Simulation summary

Calculations on the initial uptake of tricarbonyl(trimethylenemethane)ruthenium after the inhibitor butanal (100 Pa; a layer with a one-molecule gap in each cell wherever it stays) on clean Ru(0001) vs. amorphous Al2O3 with 7.2 OH/nm² (precursor at 10 Pa) with transition-state theory on optB88-vdW//r²SCAN+rVV10 (no better than guessing on published processes) (remark: r2SCAN+rVV10 missed its lab check on sticking probabilities; first steps on ideal surfaces, not a film's selectivity; one patch of a glass that a learned potential made; the limits are for a further step that takes 1 s or no time; the slab has a lower form; this approach missed its lab check on selectivity; uptake on Al2O3 is rough; uptake on Ru(0001) is rough) yield a lower bound on log10(r_uptake on Ru(0001) / r_uptake on Al2O3) at 150 °C of 2.5, a lower bound on log10(r_uptake on Ru(0001) / r_uptake on Al2O3) at 250 °C of 2.3, a lower bound on log10(r_uptake on Ru(0001) / r_uptake on Al2O3) at 350 °C of 2.3, an upper bound on log10 of the uptake-rate ratio, Ru(0001) to Al2O3, at 150 °C of 5.9, an upper bound on log10 of the uptake-rate ratio, Ru(0001) to Al2O3, at 250 °C of 5.1 and an upper bound on log10 of the uptake-rate ratio, Ru(0001) to Al2O3, at 350 °C of 5.5.